A neutral C interstitial in NbTi5Si6 in Immm (24-atom cell) was studied in DFT-r2SCAN (remark: doubtful: the average over energy may be far from the value at the Fermi level itself, and can even change the other way), where its density of states within about 0.4 eV of the Fermi energy equals 0.548 states/eV per atom. The (100) surface of Pt2Ni5Ga2 in C2/m (10.5 Å film) was studied in HSE12s, where its density of states within about 0.2 eV of the Fermi energy equals 0.513 states/eV per atom. Within DFT-r2SCAN, RhPd7 in Fm-3m is found to have a unit-cell edge length a of 7.786 Å. Within DFT (LDA), a (11-20) slab of PbSnSSe in R3m (8.4 Å film) (remark: doubtful: the cells may differ in a second way, such as a distortion that only some of them made, so their differences needn't come from the stated change) is found to have a valence band maximum below the vacuum level of 4.5 eV. Within DFT-PBEsol, Mg2Sc3Ni2 in Cmmm is found to have a net spin moment of 0.0 μB/atom. Within DFT-r2SCAN, the (110) surface of AgCuIn2Bi2 in F222 (4.8 Å film) is found to have a density of states within about 0.2 eV of the Fermi energy of 0.229 states/eV per atom. Within DFT-PBEsol, Cs2OsO4 in I-42m is found to have an ε_s of 5. Sc5Ir4In in P4/mmm was studied in DFT-r2SCAN, where its unit-cell edge length a equals 3.135 Å, its cell parameter along the c axis equals 18.34 Å, its ρ_calc equals 10.21 g cm⁻³, its mean nearest-neighbor separation equals 2.806 Å and its minimum interatomic distance equals 2.758 Å. Within DFT-HSE06, Y4BS3 in Cmmm is found to have a cell volume per atom of 21 Å3/atom. P substituting for O (2-fold site) in Ba3As2O8 in R-3m (1 in 16) was studied in DFT-r2SCAN, where its unit-cell edge length a equals 5.799 Å, its cell parameter along the c axis equals 22.08 Å, its mean shortest interatomic distance from the doping site equals 2.175 Å and its change in average atomic volume equals 4.165 %. Within DFT-r2SCAN, V_Mo[0] in Nb2W2MoC5 in P3m1 (40-atom cell) is found to have a density of states within about 0.4 eV of the Fermi energy of 0.377 states/eV per atom. Within DFT-HSE06, V_Au[0] in Nb7Au in P4/mmm (32-atom cell, Au-rich) (remark: doubtful: it includes the strain energy of another functional's geometry) is found to have a formation energy of 3.3 eV. A neutral Al-on-Ti antisite (next to 2 Al and 10 Ti) in Ti7Al in Fm-3m (32-atom cell) was studied in SCAN, where its density of states within about 0.4 eV of the Fermi energy equals 1.356 states/eV per atom. YScIr6B in F-43m was studied in DFT-r2SCAN, where its cell volume per atom equals 15 Å3/atom. A neutral La interstitial in La4Cu3S4O4 in Fmm2 (30-atom cell) was studied in r2SCAN+D3(BJ), where its density of states within about 0.4 eV of the Fermi energy equals 0.137 states/eV per atom. A (11-20) slab of KCaSbI6 in P312 (15.7 Å film) was studied in DFT-r2SCAN, where its electron affinity equals 4.1 eV. Mg12RhIn3 in P4/mmm was studied in DFT-PBEsol, where its density of states within about 0.4 eV of the Fermi energy equals 0.401 states/eV per atom. Rb_Cs[0] in ordered Cs0.5Rb0.5MgBi in P4mm (48-atom cell, from the pure elements) was studied in DFT-PBEsol, where its formation energy equals 0.1 eV. Within PET-OMat-S (machine-learned potential), the (11-20) surface of BaInGe in P3m1 (11.4 Å film) is found to have an E_surf of 0.5 J/m^2. FrLiMgTe2 in I-4m2 was studied in PET-MAD-S 1.6 (machine-learned potential), where its cell volume per atom equals 35 Å3/atom. The (110) surface of Sc5Fe in C2/m (12.2 Å film) was studied in DFT-PBEsol, where its E_surf equals 1.6 J/m^2. Within r2SCAN+SOC, Ta_Ti in cubic Laves phase TiCr2 (1 in 8) is found to have a ΔE_sub of -0.3 eV. Within DFT-HSE06, the (010) surface of TiTaMo4 in Cmmm (19.1 Å film) is found to have a calculated electronic band gap of 0.0 eV. Within DFT-HSE06, Bi_Cu in tetragonal SrCuO2 (1 in 8) is found to have a density of states within about 0.4 eV of the Fermi energy of 0.136 states/eV per atom.